Computed values

[the RPA on formation and cohesion (on r2SCAN's orbitals)] RaGe (space group Cmcm, orthorhombic): RPA atomization energy per atom = 3.12 eV/atom, RPA energy of formation ΔE_f = -0.497 eV/atom
[diffusion Monte Carlo on cohesion (with LDA's fixed nodes)] KYTe2 (space group R-3m, rhombohedral): E_coh (DMC) = 4.28 eV/atom
[r²SCAN] CuAl2-type FeGe2(110) surface: γ_surf = 1.11 J/m^2
[r²SCAN] TiV2C3(131) surface (space group C2/m, monoclinic): γ_surf = 1.47 J/m^2